rev-vdW-DF2 predicts that SiHCl3* → SiHCl2* + Cl* on the Ni-terminated (100) surface of δ-Ni2Si (b < a < c setting) with 2.9 PF3/nm² preadsorbed (cell cross-section 1.05 nm^2) (remark: the layer rearranges into a higher form than its reference, and a lower one may exist) has a transition-state Cl–Si bond length for the bond being broken of 3.27 Å, a magnitude of the imaginary vibrational wavenumber at the saddle point, slab kept rigid of 63 1/cm, a net Bader charge of the adsorbate at the transition state of -0.45 e and a ΔZPE‡ (forward) of -0.01 eV.
rev-vdW-DF2 predicts that the reaction SiBr2Cl* → SiBr2* + Cl* on Mo/Si-terminated tetragonal MoSi2(110) (remark: the saddle has no imaginary mode on a rigid slab) has a transition-state Cl–Si bond length for the bond being broken of 3.32 Å, a net Bader charge of the adsorbate at the transition state of -0.76 e and a ΔZPE‡ (forward) of -0.01 eV.